| formula | system | functional | remark | result |
|---|---|---|---|---|
| a 6-atom Al cluster on monolayer 1T-HfS2 | lowest form found, unreacted with the surface | r²SCAN+rVV10 | this method missed its lab check; a larger cell may hold a lower, longer shape | binding energy per atom against isolated adatoms (positive if bound) 0.15 eV; energy to detach one atom as an isolated adatom 0.49 eV; energy per atom relative to the bulk metal 1.21 eV; binding energy per atom against free atoms (positive if bound) 2.53 eV; energy to split into adsorbed clusters of 4 and 2 atoms 0.65 eV; energy to split into adsorbed clusters of 3 and 3 atoms 0.68 eV |
| a bilayer of SnSSe (Se-Sn-S from the bottom) on HfSe2 in AbC CbA stacking | sites lettered from the bottom, anions in capitals, strained to a common lattice | rev-vdW-DF2 | not checked against measurements | electrostatic potential step (vacuum above minus below) -285.6 mV |